1. amorphous InGaZnO<sub>4</sub> cooled from the melt at 3 K/ps, O atom (bonded to 3 Ga; 3.56 Å from the defect) at an O vacancy with one H 3.7 Å away (charge -1; as H on metal; the missing O was bonded to 1 In, 1 Ga and 2 Zn; the metals nearest to the vacant site are Ga at 1.2 Å, Ga at 1.7 Å, Ga at 2.8 Å, Zn at 3.0 Å and In at 3.3 Å): LAK on r2SCAN geometries (remark: such values missed their lab check; a learned potential made the glass; it may ionize in a larger cell; metals trap two of the electrons, and in HSE06 such forms are almost never as stable as charge +1) quadrupole coupling C_Q of ¹⁷O 3.38 MHz
2. reaction AlH3(N(CH3)3)* → AlH3* + N(CH3)3* on Rh(111) precovered with 1.9 acac per nm², 1.57 nm² cell, acac: acetylacetonate: RPBE//rev-vdW-DF2 (remark: it may split as it lands; the barrier may be too high, as the path starts above the reactants' lowest state; only an estimate, as no saddle converged) activation barrier from the adsorbed reactant 2.44 eV
3. HCHO(a) → HCO(a) + H(a) on the Ru(0001) surface with a preadsorbed chlorine density of 5.9 atoms/nm², 1.02 nm² cell: harmonic transition-state theory on RPBE//rev-vdW-DF2 log10 of the forward rate constant in s⁻¹ (200 °C) 12.8, log10 of the forward rate constant in s⁻¹ (300 °C) 12.9, log10 of the forward rate constant in s⁻¹ (400 °C) 13.0, log10 of the backward rate constant in s⁻¹ (300 °C, per site at unit coverages) 7.3
4. Hf<sub>2</sub>Si (I4/mcm), O-vacancy pair (O<sub>i</sub>–Va<sub>Hf</sub>): LAK + defect scattering theory (remark: not checked against measurements) residual resistivity in the dilute limit (averaged over directions) 102 μΩ cm per at.%
5. polar orthorhombic HfO<sub>2</sub> (space group Pca2_1) with 3.12% of the cations replaced by Ba and 6.25% by Ta, stress-free, one quasi-random Hf29Ta2BaO64 cell, lowest unconstrained path found for polarization reversal in 32 formula units: DFT (PBEsol) (remark: not checked against measurements) switching barrier 48.0 meV per formula unit
6. N vacancy near the interface of SiO2 on Si3N4 (model 2), 0.4 Å into the amorphous SiO2 from interface 2, at a site bonded to 3 Si, Fermi level at the VBM of amorphous Si3N4, against N2 molecules: HISS (remark: one site in one model; includes a wider rearrangement of the stack; the defect moves or rebonds away from this site; not checked against measurements) formation energy (charge +1) 0.60 eV
7. layer of atomic nitrogen on the (100) surface of copper, 5.1 N atoms/nm²: r2SCAN+rVV10 on rescaled rev-vdW-DF2 geometries (remark: the same calculation in rev-vdW-DF2 missed its lab check on pure metals; metastable, as a structure with two adatoms bonded lies lower) mean adsorption energy per N atom (N taken from gaseous NH3 minus 3/2 H2, negative if exothermic) 1.30 eV
8. Cl on O's site in amorphous In-Ga-Zn oxide (In:Ga:Zn = 1:4:1), Fermi level at the conduction band minimum, against ½Cl2 and ½O2: HSE06 (relaxed in HSE06) (remark: a learned potential made the glass; not checked against measurements; some of its traps are shallow in r2SCAN, and may ionise in a larger cell) standard deviation over sites of the formation energy (charge -1) 0.18 eV
9. diffusion of the N vacancy along the Σ5 (210)[001] symmetric tilt grain boundary in rock-salt ZrN: r2SCAN meta-GGA (remark: not checked against measurements) segregation energy from the same defect in bulk ZrN (negative if bound) 0.06 eV
10. gaseous VF3, name: vanadium trifluoride: binary-encounter-Bethe (BEB) theory on G0W0 levels//ωB97X-D3(BJ) (remark: not checked against measurements) total electron-impact ionization cross section at 100 eV 6.96 Å², total electron-impact ionization cross section at 200 eV 6.47 Å², total electron-impact ionization cross section at 500 eV 4.34 Å², total electron-impact ionization cross section at 1000 eV 2.78 Å²
11. (101) surface of α-cristobalite SiO<sub>2</sub> with 4.9 Q³ silanols/nm², band of the antisymmetric deformation of CH3 bonded to O (6 modes per cell) at the reacting site before the step O-Hf(OMe)3* → O-HfH(OMe)2* + H2C=O (earlier: Hf(OMe)4 monomer binds at O-H and loses OMe as MeOH), 1.6 nm² cell: r2SCAN+rVV10 (remark: not checked against measurements) infrared intensity (per cell, field normal to the surface) 9.4 km/mol
12. the aqueous oxidation of the In-As bond of In(OH)2(H2O)-AsH2 (a cluster model of InAs) by H2O2, 1 further explicit water, etchant at 1 mol/L, multistep oxidation: ωB97M-V/SMD//B3LYP-D4 (remark: this method missed its lab check; includes the metal's uptake of water; the metal may hold too few waters) Gibbs energy of the reactant complex relative to the separated reactants (25 °C) -1.6 kJ/mol, Gibbs energy of the first intermediate relative to the separated reactants (with the bond whole and no new group other than water on the metal after the oxidant has split, 25 °C) -251.2 kJ/mol, Gibbs energy of the second transition state relative to the separated reactants (In-O forms, 25 °C) -241.9 kJ/mol, Gibbs energy of the second intermediate relative to the separated reactants (with the bond whole and a new group other than water on the metal after the oxidant has split, 25 °C) -244.9 kJ/mol, Gibbs energy of the third transition state relative to the separated reactants (In-As breaks, 25 °C) -243.8 kJ/mol, Gibbs energy of the product complex relative to the separated reactants (25 °C) -264.9 kJ/mol
13. β-Si<sub>3</sub>N<sub>4</sub>, Si-Si pair (Si<sub>N</sub>–Si<sub>N</sub>), charge -1, spin 1/2, on the N site with 3 Si at a mean 1.73 Å and the N site with 3 Si at a mean 1.73 Å, about C1 symmetry, nucleus: Si with 4 N at 1.70 to 1.77 Å, 2.99 Å from the atom with the most spin: r2SCAN on HSE06 geometries (remark: this charge is never the stable one; the isotropic part lacks core polarization) isotropic ²⁹Si hyperfine coupling a -50.7 MHz, axial ²⁹Si hyperfine coupling b (A∥ = a + 2b) -2.91 MHz
14. Si(001) with an overlayer of Si<sub>2</sub>N<sub>2</sub>O, O atom (bonded to 2 Si at 1.59 to 1.66 Å with an angle of 167°; 2.6 Å from the defect's centre; 0.3 Å into the amorphous Si2N2O from the interface) at an O vacancy (charge 0; 0.1 Å into the Si from the interface) in a stack: HSE06 hybrid DFT (remark: one small model of the interface) intrinsic-atomic-orbital (IAO) charge of O (ground state) -0.88 e
15. O_i near the a-HfO<sub>2</sub>/a-In<sub>3</sub>GaZn<sub>2</sub>O<sub>8</sub> interface, 1.4 Å into the amorphous HfO2 from interface 2, bonded to 2 Hf + 1 O at charge 0, bonded to 2 Hf + 1 Zn at charge -2: HISS (remark: one site in one model; shallow levels aren't counted; the defect moves or rebonds away from this site) stable charge with the Fermi level at the VBM of amorphous In3GaZn2O8 0.00 e, stable charge with the Fermi level at the CBM of amorphous In3GaZn2O8 -2 e
16. rutile (TiO<sub>2</sub>), Mg-H pair (Mg<sub>Ti</sub>–H<sub>i</sub>), charge 0, spin 1/2, about C1 symmetry, nucleus: H with 1 O at 0.98 Å and 1 Ti at 2.37 Å, part of the defect, 3.3 Å from the atom with the most spin: HSE06 hybrid DFT (remark: this charge is never the stable one) principal ¹H hyperfine value (smallest in size) -1.77 MHz, principal ¹H hyperfine value (middle in size) -1.86 MHz, principal ¹H hyperfine value (largest in size) 3.79 MHz
17. TaP (I4<sub>1</sub>md), freestanding (001) thin film (t = 1.14 nm), 8 atomic layers, unlike faces with the top one Ta-terminated, with 9 O atoms/nm² adsorbed in an ordered layer on the top face, 300 K, current along the more conductive in-plane <100> axis, by projection on atomic spheres: r2SCAN meta-GGA share of the ballistic conductance (on the adsorbed O) 4.1 %, share of the ballistic conductance (layer 1 from the top, Ta) 30.1 %, share of the ballistic conductance (layer 2 from the top, P) 2.1 %, share of the ballistic conductance (layer 3 from the top, Ta) 18.8 %, share of the ballistic conductance (layer 4 from the top, P) 1.9 %, share of the ballistic conductance (layer 5 from the top, Ta) 12.8 %
18. aqueous reaction H14N6Si4 (SMILES N[Si]1(N)N[SiH2]N[SiH2]N[SiH2]N1) + H2O → Si(OH)(NH2)2(NHSiH2NHSiH2NHSiH2NH2), undissociated molecules at 1 mol/L in pure water, no explicit solvent: r2SCAN-D4/SMD//B3LYP-D4 (remark: checked against only a few measurements) Gibbs energy of reaction at 25 °C -25.4 kJ/mol
19. single Co adatom on 1.5% biaxially tensile-strained Mo(110): DFT (PBEsol) (remark: the same calculation in r2SCAN+rVV10 missed its lab check on metal adatoms; functionals disagree on its spin) adsorption energy from the free atom (negative if bound) -5.244 eV
20. CH<sub>3</sub>N(CH<sub>3</sub>)CH<sub>2</sub>C(CH<sub>3</sub>)O adsorbed on the Al/Cu-terminated (101) surface of θ-CuAl<sub>2</sub>: RPBE//rev-vdW-DF2 (remark: the same calculation in rev-vdW-DF2 missed its lab check) adsorption energy (negative if bound) -0.48 eV, formation energy (against CH4(g), H2O(g), NH3(g) and H2(g)) 5.89 eV
21. single Zr atom adsorbed at an A-type, square-microfaceted step of Os(0001): DFT (PBEsol) (remark: the same calculation in r2SCAN+rVV10 missed its lab check on barriers) hopping barrier on the upper terrace 0.385 eV, hopping barrier along the step's foot 0.731 eV, barrier for descending the step by a hop, from its upper edge 0.742 eV, Ehrlich-Schwoebel barrier by a hop (descent saddle less terrace saddle) 0.727 eV, barrier for descending the step by exchange, from its upper edge 1.033 eV, Ehrlich-Schwoebel barrier by exchange (descent saddle less terrace saddle) 1.018 eV
22. CCC(ads) → C2(ads) + C(ads) on mixed-terminated (Co/Si) CoSi<sub>2</sub>(110): harmonic transition-state theory on rev-vdW-DF2 (remark: this method missed its lab check on barriers) log10 of the forward rate constant in s⁻¹ (200 °C) -6.3, log10 of the forward rate constant in s⁻¹ (300 °C) -2.9, log10 of the forward rate constant in s⁻¹ (400 °C) -0.5, log10 of the backward rate constant in s⁻¹ (300 °C, per site at unit coverages) 2.0
23. CrF3(01-12) at its fivefold site, reaction Cr(CH3)* + F* + Al(CH3)3(g) → Cr(CH3)2* + AlF(CH3)2(g) at a top Cr atom (originally bonded to 5 F), 1.27 nm² cell: RPBE//r2SCAN+rVV10 (remark: not checked against measurements; a state may be metastable; its electronic state is in doubt) reaction energy of the ligand's uptake 0.74 eV
24. solid Gd(C12H22NO2)3 (C12H22NO2 has SMILES CCC(C=C([O-])C(C)(C)C)=NCCOC), molecular crystal, space group P-1, 2 formula units per primitive cell, hypothetical packing copied from the Nd analogue: r2SCAN-D4//rev-vdW-DF2 (remark: the same calculation in rev-vdW-DF2 missed its lab check on differences between like compounds; melting and decomposition are ignored; this method overstates metal-organics' vapor pressures, on average over tenfold) log10 of the vapor pressure in Pa (25 °C) -8.1, log10 of the vapor pressure in Pa (225 °C) 2.9, log10 of the vapor pressure in Pa (275 °C) 4.4, log10 of the vapor pressure in Pa (325 °C) 5.6, sublimation temperature at a vapor pressure of 1 Torr 475 K